Computed values

According to r²SCAN, amorphous Si3N4 with one added Cu atom (q = +1, average of the lowest-energy sites of the cells) (remark: this method missed its lab check; a learned potential made the glass; the guest binds to a flaw of the glass in some cells) has a nearest-neighbour distance from Cu of 1.92 angstrom. According to r2SCAN+rVV10, CF2 on a distorted clean cubic TaN(100) surface (intact molecule, surface coverage 0.65 nm^-2) (remark: the thin slab distorts; the surface is metastable, as it has a lower form; at best metastable, as a reacted form is lower in r2SCAN+rVV10) has a total Bader charge summed over the adsorbate atoms, net of nuclear charge of -0.92 e and a work function change upon adsorption of 0.62 eV. According to LC-ωPBE-D3(BJ)/SMD//B3LYP-D4, the aqueous-phase reaction between H2O2 and SiH(SiH3)2(SiH2OH) forming H2O and SiH(SiH3)2(OSiH2OH) (in pure water, 1 M undissociated molecules, continuum solvation only) (remark: checked against only a few measurements) has a ΔG of reaction (25 °C) of -499.8 kJ/mol. At the ωB97X-D3(BJ) level, gaseous SiHF2Cl (name: chlorodifluorosilane) shows a θ_F-Si-H of 110 degrees. According to PBEsol on r2SCAN geometries, an extra Rh atom in organosilicate glass (SiCOH) with one methyl group to each Si (mean over cells' lowest sites) (remark: not checked against measurements; the glass is a bond-switching model; this method may prefer other sites) has an ε(+2/+1) − Ev of 0.25 eV and an ε(+1/0) − Ev of 1.75 eV. At the transition-state theory on optB88-vdW//r2SCAN+rVV10 level, the reaction Ru(EtCp)2 → C14H17Ru* + H* (by C-H scission; Ru(EtCp)2 = bis(ethylcyclopentadienyl)ruthenium) at a full inhibitor layer of 1,2,4-triazole (bound by triazole → C2H3N3*; 3.8 per nm²), less one molecule per cell, on clean Ru(0001) (1.57 nm² surface unit cell, gas-phase pressure of 10 Pa) (remark: not checked against measurements; assumes that the H is carried off; with estimated vibrations) shows a log10(r_net / s⁻¹) per site at 150 °C, competing reactions neglected of 4.2, a log10(r_net / s⁻¹) per site at 250 °C, competing reactions neglected of 3.8 and a log10(r_net / s⁻¹) per site at 350 °C, competing reactions neglected of 3.2. According to ωB97M-V/SMD//B3LYP-D4 with no outer waters, the aqueous equilibrium [TeO(OH)5]⁻ + C2H4O2 ⇌ [TeO(C2H3O2)(OH)4]⁻ + H2O (ligand, in any protonation state: acetate) (remark: not checked against measurements, and ωB97M-V/SMD's mean absolute error on binding constants is 8.1 log units) has a log K at 25 °C of -1.0 and a ΔrG⦵(25 °C) of 5.5 kJ/mol. At the rev-vdW-DF2 level, an ordered monolayer of the thiol C8H18S (R-SH → RS* + ½ H2, R = octyl) on clean Mo(110) (4.77 molecules/nm², 1 per cell) shows a number of gauche torsions along the tails, Ng of 0 per cell, an avg. no. of bonds to substrate of 3 per molecule and a mean bond length between adsorbate S and surface Mo of 2.47 angstrom.